- CrMo<sub>2</sub>CN<sub>2</sub> (11-20) (P-6m2, hexagonal), 8.5 Å slab: DFT (r2SCAN) work function φ 4.4 eV
- Ti3MoC3N (R3m), (11-20) surface, 4.5 Å film: DFT-LDA work function φ 4.3 eV
- CaAu2Si2, (100) film, about 11 Å thick: DFT-LDA work function φ 4.6 eV
- ZrCoBC (P4/nmm), (100) surface, 8.4 Å film: DFT (r2SCAN) work function φ 4.3 eV
- Ge<sub>2</sub>SbS<sub>3</sub> (P2<sub>1</sub>/m, monoclinic), 2D slab, 2-layer slab: r2SCAN+SOC work function φ 5.2 eV
- Ti2PS2 (R-3m), sheet, 1 layer: r2SCAN+D3(BJ) work function φ 5.7 eV
- YCu<sub>4</sub>P<sub>2</sub> (001) (P4<sub>2</sub>/mnm, tetragonal), 7.5 Å slab: OFR2 work function φ 3.8 eV
- GdPd2Si (Pnma), (100) surface, 3.7 Å film: DFT (PBEsol) work function φ 2.6 eV
- Sc<sub>3</sub>Pt<sub>2</sub>, thin (10-10)-oriented layer, about 12 Å thick, with palladium in place of the outermost platinum: DFT-LDA work function φ 3.9 eV
- AlNbC<sub>2</sub> (11-20) (R-3m, rhombohedral), 9.3 Å slab: DFT-LDA work function φ 4.6 eV
- MnGaGe (001) (I4/mmm, tetragonal), 5.7 Å slab: DFT (r2SCAN) (remark: doubtful) work function φ 4.9 eV
- Nb<sub>7</sub>Rh<sub>6</sub> (10-11) (R-3m, rhombohedral), 13.3 Å slab: r2SCAN+SOC work function φ 4.2 eV